Calculated properties

When N on O's site next to Si on La's site in hexagonal La2O3 (P-3m1) (charge +1, spin 1/2, on the O site with 6 La at a mean 2.73 Å, about Cs symmetry, nucleus: La with 6 O at 2.39 to 2.73 Å and 1 N at 2.41 Å, 2.41 Å from the atom with the most spin) is calculated with HSE06 (remark: this charge is never the stable one; the isotropic part lacks core polarization), the principal ¹³⁹La hyperfine value (smallest in size) is 218 MHz, the principal ¹³⁹La hyperfine value (middle in size) is 218 MHz and the principal ¹³⁹La hyperfine value (largest in size) is 409 MHz.